[r2SCAN] orthorhombic Sr₈InAl₂ [Immm]: magnetisation = 0.018 T, spin polarisation at Fermi level = 28 %
[r2SCAN+U] LaMoF6 [C2/m]: magnetisation = 0.31 T
[r2SCAN] orthorhombic FeNi₂Pd₅ [Pbam]: magnetisation = 0.71 T, spin polarisation at Fermi level = -63 %
[r2SCAN] orthorhombic YCr₂Fe₁₀ [Immm]: magnetisation = 1.59 T, spin polarisation at Fermi level = -16 % [lab value: YCr2Fe10 (ThMn12 type, I4/mmm): saturation moment per atom 1.15 μB (293 K)]
[r2SCAN+rVV10] tetragonal Ce₄O₄I₃Br [P4mm]: magnetisation = 0.16 T
[r2SCAN+U] rhombohedral Tl₂Fe₂O₇ [R-3m]: magnetisation = 0.74 T, spin polarisation at Fermi level = 93 %
[r2SCAN+U] monoclinic CeEu₂TaO₆ [P2₁/c]: magnetisation = 1.19 T
[r2SCAN] orthorhombic Cr₂RhTe₄ [Fdd2]: magnetisation = 0.48 T, spin polarisation at Fermi level = 95 %
[r2SCAN] trigonal Ba₃YbNb₂O₉ [P-3m1]: magnetisation = 0.004 T, spin polarisation at Fermi level = -73 %
[r2SCAN] orthorhombic HfMnGa₂ [Pnma]: magnetisation = 0.19 T, spin polarisation at Fermi level = 0.0 %
[r2SCAN+U] Mg(VO)2(PO4)2 [C2]: magnetisation = 0.13 T
[r2SCAN] monoclinic CsPuF₅ [C2/c]: magnetisation = 0.25 T